{"compound": "cubic BN", "system": "O on the N site", "method": "DFT-HSE06", "nearest-neighbour O–B distance, charge state -1 [Å]": 1.53, "magnitude of the O displacement from its lattice site for defect charge -1 [Å]": 0.18}